With TM, we obtain for C2H4N4 (space group No. 9) (remark: doubtful: it includes the strain energy of another functional's geometry) an energy of formation of 0.0 eV/atom.